Simulation summary

rev-vdW-DF2 predicts that SiH3SiHSiH3 adsorbed on Co/Si-terminated CoSi(100) precovered with 2.6 acac per nm² (1.56 nm² cell, acac: acetylacetonate) has a shortest adsorbate-to-substrate Si–Co bond distance of 2.28 Å, a shortest adsorbate-to-substrate H–Co bond distance of 1.53 Å, a shortest Si(adsorbate)–Si(surface) bond length of 2.68 Å, a r_max(Si–H), adsorbate-internal bonds of 1.74 Å and a max. Si-Si bond length (adsorbate) of 2.41 Å.
rev-vdW-DF2 gives SiH2I(ads) on CoSi2(111) (Si-term., 1.8 PF3/nm² preadsorbed) (cell cross-section 1.12 nm^2) a shortest adsorbate-to-substrate Si–Co bond distance of 2.32 Å, a shortest Si(adsorbate)–Si(surface) bond length of 2.82 Å, an intra-adsorbate Si–H bond length of 1.50 Å and an intra-adsorbate Si–I bond length of 2.55 Å.